Computed values

We ran HSE06 on vanadium incorporated on the Hf sublattice in baddeleyite-type hafnium oxide (charge -2, spin 3/2, about C1 symmetry, nucleus: O with 3 Hf at 2.07 to 2.12 Å, 2.67 Å from the atom with the most spin) and found that its a_iso(¹⁷O) is -7.20 MHz, its axial component of the ¹⁷O hyperfine tensor, (A∥ − A_iso)/2 is -1.09 MHz, its oxygen-17 quadrupole coupling constant (QCC) is 2.05 MHz, its quadrupolar asymmetry parameter η_Q is 0.36, its Voronoi spin population of the atom is 0.029 electrons and its N_s↑ − N_s↓ in the atom's PAW sphere is 0.002 electrons.

We ran HSE06 on Ir incorporated on the Al sublattice (Ir_Al) in alpha-alumina (charge +2, spin 1, about C1 symmetry, nucleus: O with 1 Ir at 1.87 Å and 3 Al at 1.92 to 2.12 Å, 1.87 Å from the atom with the most spin) and found that its a_iso(¹⁷O) is -10.5 MHz, its axial component of the ¹⁷O hyperfine tensor, (A∥ − A_iso)/2 is 11.1 MHz, its oxygen-17 quadrupole coupling constant (QCC) is -3.81 MHz, its quadrupolar asymmetry parameter η_Q is 0.45, its Voronoi spin population of the atom is 0.250 electrons and its N_s↑ − N_s↓ in the atom's PAW sphere is 0.004 electrons.